{"formula": "Cu₂HgBr₄", "sg": "I4̄2m, No. 121", "case": "Cd-on-Hg substitution, substituted fraction x = 1/5", "xc": "PBEsol", "substitution energy [eV]": -1.0}
{"formula": "Pt₂Si", "sg": "P31m, No. 157", "case": "Pd-on-Pt substitution (11-fold site), substituted fraction x = 1/18", "xc": "r2SCAN", "density of states within about 0.4 eV of the Fermi level [states/eV per atom]": 0.176}